Computed values

crystal & case & method & Ga–O distance for the bond formed in the reaction, in the product [angstrom] \\
\hline
hydroxylated (010) surface of β-Ga2O3 with terminal and bridging OH densities of 5.8 and 5.8 nm⁻², respectively & reaction OH* + HCOOH → O2CH* + H2O (surface group's replacement), A = 1.37 nm² per surface cell & r2SCAN+rVV10 & 2.12 \\